Calculated properties

* an O vacancy near the interface of amorphous HfO2 on amorphous In2O3, 6.5 Å into the amorphous In2O3 from interface 2, total charge 0, reaction: the O vacancy + H2 → 2 H on its cations: r²SCAN (remark: one path at one site in one model; not checked against measurements) forward barrier 0.46 eV, reverse barrier 0.77 eV, reaction energy (final less initial state) -0.30 eV
* regular Si-O bond near the interface of SiO2 on the polar faces of 4H-SiC, 1.7 Å into the amorphous SiO2 from interface 1, the Si face, (0001), of 4H-SiC against SiO2, total charge 0, reaction: Si-O + H2 → Si-H + H-O: r²SCAN (remark: one path at one site in one model; not checked against measurements) forward barrier 3.03 eV, reverse barrier 1.14 eV, reaction energy (final less initial state) 1.90 eV